orthorhombic Sb2Se3 (Pnma), interstitial H by HSE06 (remark: The perfect crystal gains by a distortion that a defect or a carrier set off in another calculation, so it is probably unstable at 0 K, and these numbers are for the undistorted form) -> transition level above valence band (+1/0) 0.87 eV, transition level below conduction band (+1/0) 0.01 eV
Mg2VN3 (Cmc21), V vacancy, in the growth that favours it most by r2SCAN with HSE06 band edges (remark: further charges may be stable) -> formation energy with Fermi level at valence band top (charge +3) 3.29 eV, formation energy with Fermi level at valence band top (charge +2) 4.06 eV, formation energy with Fermi level at valence band top (charge +1) 4.49 eV, formation energy with Fermi level at valence band top (charge 0) 6.59 eV, formation energy with Fermi level at valence band top (charge -1) 9.39 eV, formation energy with Fermi level at valence band top (charge -2) 12.63 eV
Cr₀.₂₅Mn₀.₇₅B₄ (Pnnm, #58), random mixed crystal by r2SCAN -> mixing energy 1.5 meV/atom, interaction parameter 0.039 eV per shared site, net spin moment 0.00 μB/atom, density 4.48 g/cm³, volume above Vegard's law 0.0 %
johannsenite (CaMnSi₂O₆), (11-1) surface, outermost layer CaO, subsurface Si, from the bulk band edges by r2SCAN+U -> electron affinity 1.0 eV
ordered Hf₀.₅Zr₀.₅O₂ (Pc, #7), migration of the phosphorus interstitial, ordered ferroelectric, 5+ charge state by HSE06 (remark: r2SCAN's barrier changed by -0.33 eV from the smaller supercell to the larger, so it may not be converged in the cell's size) -> migration barrier (along [1 0 0]) 1.71 eV
barium fluorotitanate (R-3m, #166), V_F by r2SCAN with HSE06 band edges -> emission width at 300 K (hole capture at charge 0) 0.69 eV
ordered Sr₀.₅Ca₀.₅O (I4₁/amd, #141), (001) surface, outermost layer O, subsurface SrCa, from the bulk band edges by HSE06 -> electron affinity -0.4 eV
CaZnSn (P6₃mc, #186), (10-10) surface, outermost layer 2 Ca, subsurface ZnSn by r2SCAN -> work function 2.3 eV
CuTe2 (Pa-3), Cu and Te on each other's sites, charge: 0 by r2SCAN -> energy to exchange two nearby atoms 1.28 eV
Cu2ZnGe0.625Sn0.375S4 (I-42m), random alloy by HSE06 -> theoretical band gap 1.4 eV
TaN (P-6m2), Mn migration by the vacancy mechanism, WC-type, on Ta's site, paired with a vacancy of Ta by r2SCAN -> migration barrier (within the (0 0 1) plane) 3.13 eV, top of the highest hop in which the guest moves 1.92 eV, upper bound on the migration barrier (in all three dimensions) 4.22 eV
beta-YDS, (111) surface, outermost layer O, subsurface YO by r2SCAN -> surface energy 1.4 J/m2